DFT results

| Compound | Space group | System | Functional | Result |
|---|---|---|---|---|
| IrMoV14 | P4/mmm, #123 | neutral vacant vanadium site (Va_{V}) (site 5 of 5), supercell of 32 atoms | HISS | density of states within about 0.4 eV of the Fermi level 0.889 states/eV per atom |
| HfMn6Ge6 | P6/mmm | neutral Ge vacancy (site 3 of 3), 39-atom cell | PBEsol | density of states within about 0.4 eV of the Fermi level 0.638 states/eV per atom; spin polarisation near the Fermi level 11.49 %; net spin moment of the cell 33.45 μB; largest spin moment on one atom 2.106 μB |
| ZnNi4U | F-43m, #216 | neutral vacant Zn site (VZn), relative to the pure elements, supercell of 24 atoms | LDA | formation energy 1.5 eV |
| SrCaAg2As2 | P-3m1 | (11-20) surface, 4.5 Å film | r2SCAN+rVV10 | electron affinity 3.2 eV |